At the r2SCAN+rVV10 with HSE06 band edges level, a vacancy on the Te sublattice (V_Te) in Ba4In2Te2Se5 [#127] (remark: further charges may be stable) shows a number of unpaired electrons per defect of charge +2 of 0.00, a number of unpaired electrons per defect of charge 0 of 0.00, a number of unpaired electrons per defect of charge -1 of 1 and a number of unpaired electrons per defect of charge -2 of 0.00. At the r2SCAN with HSE06 band edges level, a vacancy on the O sublattice (V_O) in polar orthorhombic hafnium dioxide [#29] (site 4a at 0.13 0.43 0.36) (remark: further charges may be stable) shows an emission linewidth at 300 K for hole capture by the +1 charge state of 0.63 eV.